| Compound | Symmetry | Method | Result |
|---|---|---|---|
| TlAg₂VS₄ | I4̄2m, #121 | r2SCAN + SOC | SOC-induced valence-band spin splitting 0.00 meV; energy separation of the spin-split conduction bands 0.00 meV |
| CsAg(NO3)2 | C2/m | DFT-r2SCAN | m_e*[001] 2.1 m_0; m_e*[010] 3.6 m_0 |
| Cu₂HfTe₂Se | C2/m, #12 | DFT-r2SCAN | hydrostatic pressure coefficient of the energy gap -77.2 meV/GPa; calculated band-gap deformation potential dE_g/d ln V 3.22 eV; calculated change in the smallest direct energy gap per unit volumetric strain 2.14 eV; bulk modulus of elasticity 41.7 GPa |
| BaMg₄Ge₂ | P4₂/mnm, #136 | DFT-r2SCAN | ΔE_f -0.38 eV per atom |
| Ag₂Sc₂ZrS₆ | P3̄1m, #162 | DFT-r2SCAN | closest Zr–S contact distance 2.57 Å; closest Sc–S contact distance 2.59 Å; closest Ag–S contact distance 2.76 Å |
| Pd(AsF₆)₂ | P1̄, #2 | r2SCAN+rVV10 | C24 -0.6 GPa; C25 2.1 GPa; C26 -2.5 GPa; C34 -1.2 GPa; C35 -2.5 GPa; C36 -4.2 GPa |
| Zn₄(C₂O₄)(PO₄)₂·2H₂O | P2₁/c, #14 | r2SCAN + SOC | SOC-induced valence-band spin splitting 0.00 meV; valence-band spin-splitting strength α_v 0.00 eV Å; energy separation of the spin-split conduction bands 0.00 meV; spin-splitting parameter α of the conduction band 0.00 eV Å |
| K₂FeP₂S₆ | P2₁/c, #14 | DFT-r2SCAN | 3p orbital population per K atom (occupied states) 6.0; centroid of the occupied K 3p PDOS (E_VBM = 0) -13.88 eV; 3d orbital population per Fe atom (occupied states) 6.3; centroid of the occupied Fe 3d PDOS (E_VBM = 0) -2.90 eV; 3p orbital population per P atom (occupied states) 2.9; 3p orbital population per S atom (occupied states) 4.7 |
| C₇H₁₀N₂O₂ | P1̄, #2 | r2SCAN+rVV10 shifted to the HSE06 gap | long-wavelength index of refraction 1.65; electronic dielectric constant 2.72; n(589 nm) 1.67; birefringence in the long-wavelength limit 0.202; refractive-index anisotropy at 589 nm 0.216; Abbe number 51 |
| PtAuIn4 | P4/mmm | DFT-r2SCAN | G 28.9 GPa; tensile modulus 78.2 GPa; Poisson's ratio 0.35; mass density 10.4 g/cm^3; bulk modulus of elasticity 89.5 GPa; A_U 0.07 |
| Mg₆IrZn | I4/mmm, #139 | DFT-r2SCAN | optical reflectivity R at 450 nm 70 %; optical reflectivity R at 550 nm 70 %; optical reflectivity R at 633 nm 72 %; optical reflectivity R at 650 nm 71 % |
| Zr₂Zn₂C | R3̄m, #166 | DFT-r2SCAN | interband part of Im ε(ω) at a photon energy of 0.5 eV 30; interband part of Im ε(ω) at a photon energy of 0.75 eV 30; interband part of Im ε(ω) at a photon energy of 1 eV 32; interband part of Im ε(ω) at a photon energy of 1.25 eV 35; interband part of Im ε(ω) at a photon energy of 1.5 eV 43; interband part of Im ε(ω) at a photon energy of 2 eV 29 |